First-principles data

compound  symmetry  case  theory  result
monoclinic O2Ru2S4Sr  C2  +2% biaxial strain in the (001) plane  r²SCAN  distance from strontium to the furthest atom in its first coordination sphere 2.477 angstrom; out-of-plane strain normal to (001) -2.500 %
orthorhombic HfO3Sr  Cmcm  -1% biaxial strain in the (001) plane  r²SCAN  distance from strontium to the furthest atom in its first coordination sphere 2.891 angstrom; out-of-plane strain normal to (001) 0.777 %
monoclinic Ca5O6Sr  C2/m  -1.5% biaxial strain in the (001) plane  r²SCAN  distance from strontium to the furthest atom in its first coordination sphere 2.483 angstrom; out-of-plane strain normal to (001) 0.893 %
monoclinic Al2O4Sr  C2  -0.75% biaxial strain in the (010) plane  r²SCAN  distance from strontium to the furthest atom in its first coordination sphere 2.678 angstrom; out-of-plane strain normal to (010) 0.654 %
triclinic O12Pb3Sr4Zr  P-1  +1.6% biaxial strain in the (010) plane  r²SCAN  distance from strontium to the furthest atom in its first coordination sphere 3.013 angstrom; out-of-plane strain normal to (010) -1.364 %
orthorhombic O3SrZn2  Immm  -3% biaxial strain in the (001) plane  PBEsol  distance from strontium to the furthest atom in its first coordination sphere 2.622 angstrom; out-of-plane strain normal to (001) 2.647 %
orthorhombic O2Sr  Cmcm  +2% biaxial strain in the (001) plane  r²SCAN  distance from strontium to the furthest atom in its first coordination sphere 2.582 angstrom; out-of-plane strain normal to (001) -0.760 %
monoclinic GeLi2S2Se2Sr  C2  -1% biaxial strain in the (001) plane  r²SCAN  distance from strontium to the furthest atom in its first coordination sphere 3.340 angstrom; out-of-plane strain normal to (001) 0.707 %